Computed values

r2SCAN+rVV10 run on single aluminum adatom on a bare TiC(100) surface finished: shortest interatomic distance to C at the top of the lowest hopping barrier = 2.41 Å, z_TS − z_top(clean) for the lowest-barrier hop = 2.04 Å, net Bader charge at the saddle point of the lowest-energy hopping path = 0.73 e, Hirshfeld spin moment (absolute value) of the diffusing adatom at the top of the lowest hopping barrier = 0.00 Bohr magnetons